Computed values

At the hybrid DFT (HSE06) level, a lead-site vacancy in Li8PbO6 (R-3) shows a transition level (3−/4−) above Ev of 2.38 eV and a transition level (3−/4−) below Ec of 1.70 eV.